Simulation summary

At the vdW-DF3-opt2 level, Sc3CuNi2 (space group No. 123) shows a density of states within about 0.2 eV of the Fermi energy of 0.690 states/eV per atom.
According to LDA, Ge3Pb2C3 (space group No. 42) has a density of states within about 0.2 eV of the Fermi energy of 0.035 states/eV per atom.
At the vdW-DF2 level, LaGa2 (space group No. 191) shows a density of states within about 0.2 eV of the Fermi energy of 0.566 states/eV per atom and a ⟨vF⟩ of 4.467 10⁵ m/s.
According to vdW-DF2, Ca2AuCuP2 (space group No. 187) has a density of states within about 0.2 eV of the Fermi energy of 0.108 states/eV per atom.
At the AM05 level, Sc2Ni2Ge (space group Immm) (+1% biaxial strain in the (010) plane) shows a density of states within about 0.2 eV of the Fermi energy of 0.777 states/eV per atom.
According to r2SCAN, In3AuSb4 (space group No. 121) has a density of states within about 0.2 eV of the Fermi energy of 0.504 states/eV per atom.
At the HSEsol level, Ti3Te2 (space group No. 139) (on the lattice of Hf3Te2) shows a density of states within about 0.2 eV of the Fermi energy of 0.590 states/eV per atom.
According to LDA, BeZnB (space group No. 216) has a density of states within about 0.2 eV of the Fermi energy of 0.271 states/eV per atom and a ⟨vF⟩ of 9.780 10⁵ m/s.
According to PBEsol, Sr2Au3Si (space group No. 25) has a density of states within about 0.2 eV of the Fermi energy of 0.426 states/eV per atom, a G_VRH of 27.68 GPa, a Hill-averaged Young's modulus of 72.39 GPa, a Drude ħω_p (rms average over x, y and z) of 4.228 eV, a directionally averaged resistivity–mean free path product of 18.61 10⁻¹⁶ Ω m² and an isotropic Poisson ratio (VRH) of 0.307.
At the HSE06 level, ordered Ta0.2Nb0.8 (space group No. 139) shows a density of states within about 0.2 eV of the Fermi energy of 1.235 states/eV per atom.
According to PBEsol, LaIrGa5 (space group No. 123) has a density of states within about 0.2 eV of the Fermi energy of 0.314 states/eV per atom, a G_VRH of 57.47 GPa, a Hill-averaged Young's modulus of 143.8 GPa, a single-crystal elastic constant C11 of 187.8 GPa, a single-crystal elastic constant C12 of 38.45 GPa and a single-crystal elastic constant C13 of 60.12 GPa.
At the optB88-vdW level, VTaGe4 (space group C2/m) (at 20 GPa) shows a density of states within about 0.2 eV of the Fermi energy of 0.336 states/eV per atom.
At the r2SCAN level, La2NiCu (space group No. 38) shows a density of states within about 0.2 eV of the Fermi energy of 0.936 states/eV per atom and a ⟨vF⟩ of 3.331 10⁵ m/s.
At the MS2 level, CaAg2In (space group No. 123) shows a density of states within about 0.2 eV of the Fermi energy of 0.452 states/eV per atom.
According to PBEsol+SOC, CeCuOTe (space group No. 129) has a density of states within about 0.2 eV of the Fermi energy of 1.508 states/eV per atom, a maximum atom-resolved spin moment of 0.849 μB and a maximum absolute m_orb over all atomic sites of 0.843 μB.
At the PBEsol+SOC level, Ru3IrNi2 (space group No. 156) shows a density of states within about 0.2 eV of the Fermi energy of 1.264 states/eV per atom.
At the LDA level, Ni3PdAg (space group No. 15) shows a density of states within about 0.2 eV of the Fermi energy of 1.638 states/eV per atom, a spin polarization P close to the Fermi level of -76.23 % and a maximum atom-resolved spin moment of 0.657 μB.
According to vdW-DF-cx, Rh2Pt (space group Immm) has a density of states within about 0.2 eV of the Fermi energy of 1.640 states/eV per atom, a ⟨vF⟩ of 3.930 10⁵ m/s, a Drude ħω_p (rms average over x, y and z) of 8.751 eV and a directionally averaged resistivity–mean free path product of 3.439 10⁻¹⁶ Ω m².
At the r2SCAN level, ZrWGe (space group P-62m) shows a density of states within about 0.2 eV of the Fermi energy of 1.020 states/eV per atom.
At the PBEsol level, nickel germanide (space group No. 129) (on the lattice of NiSi) shows a density of states within about 0.2 eV of the Fermi energy of 0.282 states/eV per atom and a ⟨vF⟩ of 6.419 10⁵ m/s.
According to optB86b-vdW, Mo3C2 (space group No. 12) has a density of states within about 0.2 eV of the Fermi energy of 0.557 states/eV per atom.
According to BLYP, NiAlP (space group No. 216) has a density of states within about 0.2 eV of the Fermi energy of 0.214 states/eV per atom and a ⟨vF⟩ of 5.100 10⁵ m/s.
At the r2SCAN+SOC level, Hf4AsN2S (space group P-6m2) (on the lattice of Hf4AuN2S) shows a density of states within about 0.2 eV of the Fermi energy of 0.366 states/eV per atom.
According to PBEsol, CsCl-type RhIn (+0.8% biaxial strain in the (110) plane) has a density of states within about 0.2 eV of the Fermi energy of 0.609 states/eV per atom, a ⟨vF⟩ of 4.014 10⁵ m/s, a strain-induced change in total energy of 1.444 meV per atom and an avg. in-plane stress (+ = tension) of 1.781 GPa.
At the PBEsol+D3(BJ) level, La2GaSi2 (space group No. 71) shows a density of states within about 0.2 eV of the Fermi energy of 0.736 states/eV per atom.
According to BEEF-vdW, VIr3 (space group Pm-3m) (at 3 GPa) has a density of states within about 0.2 eV of the Fermi energy of 0.571 states/eV per atom and a ⟨vF⟩ of 4.623 10⁵ m/s.
At the r2SCAN level, Co2NiSn4 (space group R-3m) (on the lattice of Co2AgSn4) shows a density of states within about 0.2 eV of the Fermi energy of 0.673 states/eV per atom.
According to LDA, Mg3Rh2Ir (space group No. 65) has a density of states within about 0.2 eV of the Fermi energy of 0.754 states/eV per atom.
At the r2SCAN level, AgCuZnGeTe4 (space group No. 82) shows a density of states within about 0.2 eV of the Fermi energy of 0.068 states/eV per atom.
At the HSE06 level, Pd3Au (space group No. 139) (at 4 GPa) shows a density of states within about 0.2 eV of the Fermi energy of 0.898 states/eV per atom and a ⟨vF⟩ of 4.121 10⁵ m/s.
At the HSE06 level, Ta3Mo3Sb2 (space group R32) shows a density of states within about 0.2 eV of the Fermi energy of 0.383 states/eV per atom.
At the HSE06 level, Sc3CoIn2 (space group No. 123) (+1.2% biaxial strain in the (110) plane) shows a density of states within about 0.2 eV of the Fermi energy of 0.267 states/eV per atom, a maximum atom-resolved spin moment of 1.820 μB, a strain-induced change in total energy of 2.748 meV per atom and an avg. in-plane stress (+ = tension) of 1.827 GPa.